DFT (r2SCAN) run on KTa(BO3)2 (R-3m) finished: shear modulus μ = 37 GPa, Young's modulus = 95 GPa
DFT (r2SCAN) run on hexagonal Ba2ZrReO6 (P-6m2, #187) finished: mean atomic volume = 15 Å³ per atom
DFT (PBE) run on Ti3Fe2Al3 (P4/mmm) finished: density = 4.87 g/cm^3, atomization energy per atom = 4.90 eV atom⁻¹, density of states at the Fermi level = 0.67 per eV per atom
DFT (r2SCAN) run on orthorhombic CuSi4P3 (Pmm2, #25) finished: magnetic moment = 0.0 μB per atom
DFT (PBE) run on orthorhombic PrIr2B2 (Fddd, #70), no spin finished: ΔHf = -0.7 eV atom⁻¹
r²SCAN+U run on trigonal BaNiOsO6 (P312, #149) finished: density = 6.03 g/cm^3
DFT (r2SCAN) run on tetragonal Ti5BeTe2 (I4/mcm, #140) finished: computed bandgap = 0.0 eV
rev-vdW-DF2 run on triclinic S3O4Cl4 (P1, #1) finished: energy above the convex hull of competing phases = 103 meV per atom
r²SCAN+D4 run on monoclinic (SCl2)(POCl3) (C2/m, #12) finished: magnetic moment = 0.0 μB per atom
r²SCAN+U run on triclinic LiMnF4 (P-1, #2) finished: ΔHf = -2.9 eV atom⁻¹
r²SCAN with independent particles and HSE06's gap, at long wavelengths run on rhombohedral Pa2O4S (R-3m, #166), gap: HSE06, wavelength: 589, thickness: 500 finished: zero-frequency IPA refractive index n(0) = 2.82, independent-particle birefringence Δn in the long-wavelength limit = 0.023
DFT (PBE) run on LaTiTaO6 (C2) finished: mean atomic volume = 13 Å³ per atom